First-principles data

A Ti_Au center in fluorite-type AuIn2 (sublattice concentration 1/8) was studied in MS-PBEl (remark: doubtful: it includes the strain energy of another functional's geometry), where its substitution energy equals 1.84 eV.
Within r2SCAN+rVV10, bismuth on the aluminum site in AlAgS$_{2}$ in P3m1 (1-in-9 replacement) is found to have a substitution energy of 2.93 eV.
A Ge_Si center in CaN2Si in I-42d, No. 122 (sublattice concentration 1/16) was studied in DFT (LDA) (remark: doubtful: it includes the strain energy of another functional's geometry), where its substitution energy equals 2.44 eV.
An Y_Cr center in bcc Cr (sublattice concentration 1/32) was studied in DFT-PBEsol, where its substitution energy equals 3.49 eV.
Within DFT-PBEsol, As substituting for Al in Ta2AlC MAX phase in P63/mmc (1 in 8) (remark: doubtful) is found to have a substitution energy of 0.76 eV.
In substituting for Au (5-fold site) in YAu2Al4Si in P4/nmm (1 in 8) was studied in vdW-DF-cx (remark: doubtful: it includes the strain energy of another functional's geometry), where its substitution energy equals 2.53 eV.
Within mBEEF, Si substituting for In in InGa3P3Sb in Pm (1 in 4) (remark: doubtful: it includes the strain energy of another functional's geometry) is found to have a substitution energy of 0.72 eV.
Within SevenNet-0 (machine-learned potential), a Si_C center in AgCKO3 in Ibca, No. 73 (sublattice concentration 1/4) is found to have a substitution energy of -1.75 eV.
Within hybrid DFT (HSE06), Co substituting for Pt in Y5Pt2Ag in Fmmm (1 in 8) is found to have a substitution energy of 3.30 eV.
A Sb_Sn center in Ag3In4Sn in P3m1, No. 156 (sublattice concentration 1/4) was studied in hybrid DFT (HSE06) (remark: doubtful: it includes the strain energy of another functional's geometry), where its substitution energy equals 0.23 eV.
A Zr_Ni center in wolframite-type MoNiO4 (sublattice concentration 1/4) was studied in DFT (r2SCAN) (remark: not the ground state), where its substitution energy equals -5.43 eV.
Within optB88-vdW, Ir substituting for Sn in pyrite-type SnO2 in Pa-3 (1 in 8) is found to have a substitution energy of 2.62 eV.